Calculated properties

PBEsol run on Ag3TaSSe3 (space group R3m) (remark: without LO-TO splitting) finished: top zone-centre optical mode = 378 1/cm